Computed values

At the PBE0-D3(BJ)//ωB97X-D3(BJ) level, the reactant complex of the gas-phase ligand exchange Ti(N(CH3)2)4 + AlCl3 → Ti(N(CH3)2)3Cl + Al(N(CH3)2)Cl2 (spin-zero state) (remark: not checked against measurements) shows a H − H(separated reactants) at 298 K of -186.1 kJ/mol.
At the r2SCAN+rVV10 level, a freestanding AlN thin film with (0001) orientation and 7 cation layers derived from the wurtzite structure (P63mc) (clean surface) (remark: not checked against measurements; includes the effect of the field from its faces' net charge; it may have no barrier to the lower form; only metastable) shows an excess stress per surface in the direction of the 3.10 Å cell edge (positive values tensile) of -4.14 N/m, an excess stress per surface transverse to the 3.10 Å cell edge (positive values tensile) of -4.14 N/m and a magnitude of the shear component of the excess stress per face along the 3.10 Å axis of 0.00 N/m.
At the HSE06 + Boltzmann transport with a constant mean free path level, Sr4Bi3 (I-43d) (cell and coordinates from the r²SCAN meta-GGA) (remark: the same calculation in r2SCAN missed its lab check; without dispersion, so weakly bound layers or chains may lie too far apart) shows an ordinary low-field Hall coefficient R_H at 295 K (negative for electrons) of 16.4 ×10⁻¹⁰ m³/C.
According to HSE06 ΔSCF on r2SCAN+rVV10 geometries, a surface O atom (bonded to 2 Al, and to Si of the adsorbate; 0.2 Å above the adsorbate-free surface's top heavy atom) beside reacted SiH3(NiPr2) (split into C6H16NSi (on Al and O) and H (on Al)) on clean α-Al2O3(0001) slab (adsorbate coverage of 0.73 per nm²) (remark: its lab check passed, but had no case like this; other products may be lower) has an O 1s binding energy (referenced to the vacuum level of the adsorbate-free surface, calibrated to one measured line) of 537.20 eV and an O 1s chemical shift referenced to the substrate's own O 1s line of 1.96 eV.